1. YZr4O9 in P1, at 5 GPa: MS-PBEl density of states within about 0.4 eV of the Fermi level 0.276 states/eV per atom
2. cubic Au3Ga in Pm-3m: r2SCAN density of states within about 0.4 eV of the Fermi level 0.355 states/eV per atom, highest zone-centre vibration of the computed cell 158.5 cm⁻¹